Calculated properties

Task: estimate the vdW-DF-C09 result for a sheet of VZrS2Se2 (Pm) (2 layers).
Answer: net magnetic moment 0.18 μB/atom

Task: estimate the DFT (PBE) result for the Cu3Au-type Ni3Pt(111) surface (8.3 Å film).
Answer: net magnetic moment 0.64 μB/atom

Task: estimate the DFT (PBE) result for the MnNbGe4(100) surface (C2/m) (12.6 Å film).
Answer: net magnetic moment 0.33 μB/atom

Q: What does r2SCAN meta-GGA give for the AlAgPtCo(110) surface (F-43m) (6.4 Å film) (remark: doubtful)?
A: The net magnetic moment is 0.42 μB/atom.

Q: What does DFT (PBE) give for the YNd(11-20) surface (R-3m) (3.6 Å film) (remark: not the ground state)?
A: The net magnetic moment is 2.39 μB/atom.

Task: estimate the WC result for the L12 PtFe3(111) surface (Pm-3m) (8.5 Å film).
Answer: net magnetic moment 2.11 μB/atom

Task: estimate the DFT (PBE) result for MnZn (Pm-3m).
Answer: net magnetic moment 1.39 μB/atom

Q: What does DFT (PBE) give for the Fe2Mn(0001) surface (P-3m1) (7.3 Å film) (remark: doubtful)?
A: The net magnetic moment is 1.27 μB/atom.

Task: estimate the PBE+D2 result for a sheet of tetragonal FeTe (2 layers).
Answer: net magnetic moment 1.10 μB/atom

Task: estimate the rSCAN result for LaNdO3 (P3m1).
Answer: net magnetic moment 0.60 μB/atom

Q: What does RPBE give for InAlNiCo (I4/mmm)?
A: The net magnetic moment is 0.17 μB/atom.

Q: What does DFT-LDA give for a (010) film of FeSb2 (about 13 Å thick, with Sn for the outermost Sb)?
A: The net magnetic moment is 0.24 μB/atom.

Q: What does vdW-DF-cx give for the PtNi(11-20) surface (P-6m2) (9.5 Å film)?
A: The net magnetic moment is 0.53 μB/atom.

Q: What does DFT (PBEsol) give for CoFeMoCr3B4 (Pm)?
A: The net magnetic moment is 0.23 μB/atom.

Task: estimate the HSE06 hybrid DFT result for a sheet of CrMn2O6.
Answer: net magnetic moment 0.89 μB/atom

Q: What does DFT (PBEsol) give for the CrAgSeTe(11-20) surface (R3m) (3.8 Å film)?
A: The net magnetic moment is 0.75 μB/atom.

Q: What does PBEsol+U give for CoFeCr2O6 (R3)?
A: The net magnetic moment is 1.49 μB/atom.

Task: estimate the DFT (PBE) result for the NiPt2Fe(110) surface (Pmmm) (8.6 Å film).
Answer: net magnetic moment 1.09 μB/atom

Task: estimate the DFT (PBEsol) result for CeAgCuGe2 (I-4m2).
Answer: net magnetic moment 0.15 μB/atom

Q: What does DFT (PBE) give for MnRuO4 (Cmmm) (remark: doubtful)?
A: The net magnetic moment is 0.26 μB/atom.

As measured, Co (Fm-3m) has a saturation moment per atom of 1.8 μB (fcc).
Task: estimate the DFT (PBE) result for Co (Fm-3m).
Answer: net magnetic moment 1.66 μB/atom

Task: estimate the DFT (PBE) result for the (10-10) surface of MnNiTe2 (P-3m1) (7.0 Å film).
Answer: net magnetic moment 0.87 μB/atom

Q: What does DFT-LDA give for the AlZnMn2(110) surface (P4/mmm) (7.7 Å film)?
A: The net magnetic moment is 1.45 μB/atom.

Task: estimate the rev-vdW-DF2 result for a sheet of Ni2CdBr6 (C2/m) (1 layer).
Answer: net magnetic moment 0.44 μB/atom

Q: What does SCAN give for CoMn (P4/mmm)?
A: The net magnetic moment is 1.23 μB/atom.

Q: What does DFT (PBEsol) give for a (110) film of RhFe (about 11 Å thick)?
A: The net magnetic moment is 2.12 μB/atom.

Task: estimate the MS2 result for the MnLi2O2F(010) surface (Cc) (13.1 Å film).
Answer: net magnetic moment 0.67 μB/atom

Measurements on FePd3 (Pm-3m) find a saturation moment per atom of 1 μB (Cu3Au type, approximate value).
Q: What does DFT (PBEsol) give for L12 FePd3 (Pm-3m)?
A: The net magnetic moment is 1.07 μB/atom.

Task: estimate the DFT-LDA result for the α′-FeCo(110) surface (11.9 Å film).
Answer: net magnetic moment 2.21 μB/atom

Task: estimate the DFT (PBEsol) result for the (11-20) surface of CoZnTe2 (R3m) (6.2 Å film).
Answer: net magnetic moment 0.48 μB/atom

Task: estimate the r2SCAN meta-GGA result for the AlFe(110) surface (Pm-3m) (6.1 Å film).
Answer: net magnetic moment 1.22 μB/atom

Task: estimate the r2SCAN meta-GGA result for the RuCo(11-20) surface (R-3m) (7.7 Å film).
Answer: net magnetic moment 1.09 μB/atom